DFT results

| crystal | symmetry | system | theory | remark | result | experimental value |
|---|---|---|---|---|---|---|
| Zr2Ni2GeSi | Pmn21 | - | DFT-PBE | doubtful: the average over energy may be far from the value at the Fermi level itself, and can even change the other way | density of states within about 0.4 eV of the Fermi energy 0.470 states/eV per atom | - |
| MnAu | Pm-3m | - | DFT-r2SCAN | - | density of states within about 0.4 eV of the Fermi energy 0.375 states/eV per atom; highest spin moment of any atom 4.158 μB | MnAu (distorted CsCl type, P4/mmm): ordered moment = 3.5 μB (for Mn) |
| HfW5N6 | P-31m | - | DFT-PBEsol | - | density of states within about 0.4 eV of the Fermi energy 0.431 states/eV per atom | - |
| CsW3Cl9 | P-3 | -0.8% biaxial strain in the (0001) plane | optB88-vdW | doubtful: the average over energy may be far from the value at the Fermi level itself, and can even change the other way | density of states within about 0.4 eV of the Fermi energy 0.397 states/eV per atom | - |
| WMoN2 | C2/m | -0.5% uniaxial strain along [010] | DFT-PBE | doubtful: the average over energy may be far from the value at the Fermi level itself, and can even change the other way | density of states within about 0.4 eV of the Fermi energy 0.458 states/eV per atom | - |
| Ta2Si4C5Ge | P3m1 | - | rev-vdW-DF2 | - | density of states within about 0.4 eV of the Fermi energy 0.283 states/eV per atom | - |
| W2TiRuO8 | P2/m | - | DFT-PBE | - | density of states within about 0.4 eV of the Fermi energy 0.450 states/eV per atom | - |
| NiPt6Si | P4/mmm | - | DFT-PBE | - | density of states within about 0.4 eV of the Fermi energy 1.110 states/eV per atom | - |